Calculated properties

non-crystalline TeO2, reaction Te-O + H2O → Te-OH + H-O of one molecule with one Te-O bond, at one 2.13 Å bond picked as typical, with the attacked Te bonded to 4 O, and the leaving O to 2 Te at an angle of 132° to the bond, with the molecule beside it, before it reacts
functional: r2SCAN+rVV10
remark: a learned potential made the glass; other bonds change too
distance from the attacked Te to the leaving O: 2.16 Å
distance from the attacked Te to the molecule's O: 2.66 Å
distance from the molecule's O to the transferred H: 1.02 Å
distance from the leaving O to the transferred H: 4.11 Å